First-principles data

formula; symmetry; case; method; remark; result
aqueous reaction Si(OCH3)3(CH=CH2) + H2O → Si(OH)(OCH3)2(CH=CH2) + CH3OH; -; non-ionized species at 1 mol·L⁻¹ in pure water, solvent not modeled explicitly; DLPNO-CCSD(T)/CBS//B3LYP-D4 plus ωB97M-V/SMD solvation; checked against only a few measurements; Gibbs free energy change for the reaction at 25 °C -7.7 kJ/mol
near-interface oxygen vacancy in a-Al2O3/a-InGa3Zn2O8; -; 1.1 Å into the amorphous InGa3Zn2O8 from interface 1, total charge +2, reaction: H in the O vacancy + H on a nearby anion → the vacancy + H2; HSE06 + transition-state theory with a kT/h prefactor; "one path at one site in one model; not checked against measurements"; "log10 of the ZPE-corrected reverse rate constant in s⁻¹ at 125 °C 4.8; log10 of the ZPE-corrected reverse rate constant in s⁻¹ at 400 °C 8.3"
an adlayer of NO on Si-terminated HfSi(210) (axes b < c < a); -; 1.07 nm² cell; optB88-vdW//rev-vdW-DF2; "not checked against measurements; at best metastable in rev-vdW-DF2; lies above a mixture of thinner and denser layers in rev-vdW-DF2"; average chemisorption or physisorption energy per adsorbate at 6.5 per nm², negative if bound -2.76 eV
elemental rhodium; Fm-3m; tensile axis [100], superimposed isotropic tension held at 2 GPa, remaining stresses relaxed, with the hydrostatically expanded crystal as the stress and strain reference; DFT (PBEsol); past the first instability in r2SCAN; "true axial stress σt under 12.5% tensile strain 31.3 GPa; true axial stress σt under 15% tensile strain 33.5 GPa; true axial stress σt under 17.5% tensile strain 35.0 GPa; true axial stress σt under 20% tensile strain 36.0 GPa; true axial stress σt under 22.5% tensile strain 37.0 GPa; true axial stress σt under 25% tensile strain 37.8 GPa"
gaseous MoO2Cl(NEt2)⁺; -; doublet, cation of: chloro(diethylamido)dioxomolybdenum; ωB97X-D3(BJ); the ion is at best metastable; "charge on the Mo atom from Hirshfeld population analysis (HPA) 0.97 e; Hirshfeld atomic charge of each O -0.25 e; charge on the Cl atom from Hirshfeld population analysis (HPA) -0.07 e; net charge on the diethylamido moiety from Hirshfeld population analysis 0.59 e; Hirshfeld spin on Mo -0.01; minimum O atomic spin population (Hirshfeld) 0.00"
a rearranged form of bare monoclinic HfO2(001), after replacing 0.9 O per nm² by 2 Br each; -; 1.05 nm² cell; RPBE//r²SCAN+rVV10; -; surface-modification-induced change in vacuum level relative to the electrostatic potential at the slab center 0.32 eV
8-formula-unit SrTiO3 perovskite supercell with 4 Ca substituted for Sr; -; one quasi-random cell, (001) film clamped to the lattice of SrVO3, space group Pm; r²SCAN+rVV10; "not checked against measurements; the perovskite cell's tilts and polarity may come from its cation order; for one orientation of the dopants"; strain energy with respect to the stress-free structure 20.6 meV per formula unit
gaseous AlCl3⁺; -; doublet, cation of: aluminium trichloride; ωB97X-D3(BJ); -; "harmonic frequency ω_1 (of 6 modes, lowest first) 112 cm^-1; harmonic frequency ω_2 (of 6 modes, lowest first) 149 cm^-1; harmonic frequency ω_3 (of 6 modes, lowest first) 195 cm^-1; harmonic frequency ω_4 (of 6 modes, lowest first) 396 cm^-1; harmonic frequency ω_5 (of 6 modes, lowest first) 402 cm^-1; harmonic frequency ω_6 (of 6 modes, lowest first) 748 cm^-1"